| Compound | Case | Functional | Nb 5s component of the MO hosting the attached electron after geometry relaxation of the anion [%] | Nb 4d component of the MO hosting the attached electron after geometry relaxation of the anion [%] | Excess-electron orbital weight outside the occupied free-atom shells (relaxed anion) [%] | Excess-electron orbital RMS radius (optimised anion) [Å] |
|---|---|---|---|---|---|---|
| gaseous Nb(NEt2)2 | name: bis(diethylamido)niobium | ωB97M-V//ωB97X-D3(BJ) | 57 | 30 | 7 | 2.8 |